Calculated properties

- a-Al2O3–crystalline Ni interface, interfacial oxygen 7 nm⁻²: r²SCAN (remark: a learned potential made the glass; this method failed its lab check) effective work function 6.312 eV
- crystalline NbOs on amorphous HfO2 with 4.5 O/nm² between them: r²SCAN (remark: a learned potential made the glass; this method failed its lab check) effective work function 4.230 eV
- largely disordered AuCr on amorphous Al2O3: r²SCAN (remark: a learned potential made the glass; this method failed its lab check) effective work function 4.427 eV
- a-Al2O3–largely disordered Cd3Ca interface, interfacial oxygen 2 nm⁻²: r²SCAN (remark: a learned potential made the glass; this method failed its lab check) effective work function 3.733 eV